DFT results

ZnNi2Nb (Pmmn, #59) | r2SCAN | elastic tensor component C11 329 GPa | elastic tensor component C12 139 GPa | elastic tensor component C13 113 GPa | elastic tensor component C22 242 GPa | elastic tensor component C23 182 GPa | elastic tensor component C33 297 GPa
Mo2N3 (Cm) | r2SCAN | elastic tensor component C44 147 GPa | elastic tensor component C55 153 GPa | elastic tensor component C66 180 GPa | elastic tensor component C15 6.2 GPa | elastic tensor component C25 0.2 GPa | elastic tensor component C35 2.5 GPa
Au2Pd5Fe2 (C2/m, #12) | r2SCAN | elastic tensor component C44 79.9 GPa | elastic tensor component C55 62.4 GPa | elastic tensor component C66 75.5 GPa | elastic tensor component C15 -3.0 GPa | elastic tensor component C25 -4.7 GPa | elastic tensor component C35 -3.4 GPa
Sc4Y3S8 (C2/m, #12) | r2SCAN | elastic tensor component C46 0.4 GPa
SrSn2Br6·5H2O (C2/c, #15) | r2SCAN+rVV10 | elastic tensor component C11 33.9 GPa | elastic tensor component C12 13.3 GPa | elastic tensor component C13 8.8 GPa | elastic tensor component C22 33.7 GPa | elastic tensor component C23 10.6 GPa | elastic tensor component C33 35.9 GPa
Y4Na5Si4O16F (I-4, #82) | r2SCAN | elastic tensor component C11 182 GPa | elastic tensor component C12 84.4 GPa | elastic tensor component C13 73.6 GPa | elastic tensor component C33 217 GPa | elastic tensor component C44 54.6 GPa | elastic tensor component C66 49.6 GPa
MgNi2O3 (P-3m1) | r2SCAN+U | elastic tensor component C11 353 GPa | elastic tensor component C12 118 GPa | elastic tensor component C13 122 GPa | elastic tensor component C33 337 GPa | elastic tensor component C44 121 GPa | elastic tensor component C14 6.1 GPa
Y2MoO10Se2 (P-1, #2) | r2SCAN | elastic tensor component C45 3.4 GPa | elastic tensor component C46 1.9 GPa | elastic tensor component C56 2.7 GPa
MoInCa2O6 (C2/m, #12) | r2SCAN+U | elastic tensor component C11 242 GPa | elastic tensor component C12 96.3 GPa | elastic tensor component C13 123 GPa | elastic tensor component C22 261 GPa | elastic tensor component C23 115 GPa | elastic tensor component C33 274 GPa
Ga2Ag3Sr (P6/mmm, #191) | r2SCAN | elastic tensor component C11 86.2 GPa | elastic tensor component C12 58.7 GPa | elastic tensor component C13 50.3 GPa | elastic tensor component C33 114 GPa | elastic tensor component C44 28.7 GPa
NiCoLa2C (P4/mmm, #123) | r2SCAN | elastic tensor component C11 171 GPa | elastic tensor component C12 57.2 GPa | elastic tensor component C13 21.1 GPa | elastic tensor component C33 267 GPa | elastic tensor component C44 14.5 GPa | elastic tensor component C66 34.4 GPa
cobalt(II) fluorosulfate (P-3, #147) | r2SCAN+U+rVV10 | elastic tensor component C11 60.2 GPa | elastic tensor component C12 5.3 GPa | elastic tensor component C13 14.8 GPa | elastic tensor component C33 31.3 GPa | elastic tensor component C44 17.1 GPa | elastic tensor component C14 -6.7 GPa
BeSiAsP (Cc, #9) | r2SCAN | elastic tensor component C44 85.2 GPa | elastic tensor component C55 85.3 GPa | elastic tensor component C66 52.9 GPa | elastic tensor component C15 0.0 GPa | elastic tensor component C25 0.0 GPa | elastic tensor component C35 -1.1 GPa
C10H12O4S (P21) | r2SCAN+rVV10 | elastic tensor component C44 8.8 GPa | elastic tensor component C55 6.9 GPa | elastic tensor component C66 8.3 GPa | elastic tensor component C15 2.9 GPa | elastic tensor component C25 -1.0 GPa | elastic tensor component C35 2.3 GPa
NiPSe3 (R-3) | r2SCAN+rVV10 | elastic tensor component C15 -3.2 GPa
copper selenite (Pbca, #61) | r2SCAN | elastic tensor component C44 11.3 GPa | elastic tensor component C55 17.2 GPa | elastic tensor component C66 61.7 GPa
Cu3Er2TlS5 (Cmcm, #63) | r2SCAN | elastic tensor component C11 137 GPa | elastic tensor component C12 51.1 GPa | elastic tensor component C13 23.1 GPa | elastic tensor component C22 110 GPa | elastic tensor component C23 35.4 GPa | elastic tensor component C33 123 GPa
antimony phosphide (C2/m, #12) | r2SCAN+rVV10 | elastic tensor component C46 0.2 GPa
ZnFe3Hf4 (P4/mmm, #123) | r2SCAN | elastic tensor component C11 244 GPa | elastic tensor component C12 82.2 GPa | elastic tensor component C13 86.9 GPa | elastic tensor component C33 238 GPa | elastic tensor component C44 61.1 GPa | elastic tensor component C66 69.2 GPa
C8H3Cl2CuNO4 (P2_1/c, #14) | r2SCAN+rVV10 | elastic tensor component C44 5.8 GPa | elastic tensor component C55 3.3 GPa | elastic tensor component C66 3.2 GPa | elastic tensor component C15 0.0 GPa | elastic tensor component C25 -2.4 GPa | elastic tensor component C35 -1.3 GPa
Ta2TiSi2 (P4/mbm, #127) | r2SCAN | elastic tensor component C11 388 GPa | elastic tensor component C12 103 GPa | elastic tensor component C13 133 GPa | elastic tensor component C33 339 GPa | elastic tensor component C44 159 GPa | elastic tensor component C66 135 GPa
Sb2OSeS (C2/m, #12) | r2SCAN+rVV10 | elastic tensor component C11 46.3 GPa | elastic tensor component C12 10.1 GPa | elastic tensor component C13 11.2 GPa | elastic tensor component C22 113 GPa | elastic tensor component C23 21.6 GPa | elastic tensor component C33 55.6 GPa
α-Na2PtO3 (C2/c) | r2SCAN | elastic tensor component C46 -18.3 GPa
PdHg2Rb2Cl8 (C2/m, #12) | r2SCAN+rVV10 | elastic tensor component C11 43.2 GPa | elastic tensor component C12 11.3 GPa | elastic tensor component C13 13.0 GPa | elastic tensor component C22 32.4 GPa | elastic tensor component C23 9.1 GPa | elastic tensor component C33 30.0 GPa